DFT results

Formula, Space group, System, Method, Remark, Result
rhombohedral indium fluoride (InF₃), R3̄c, -2% isotropic strain within the (0001) plane, DFT-LDA, doubtful, harmonic average of the effective mass of holes over crystal directions 5.741 m_0
orthorhombic calcium magnesium zinc selenide CaMgZn₂Se₄, Imm2, -, DFT (r2SCAN), -, conduction-band effective mass 0.19 m_0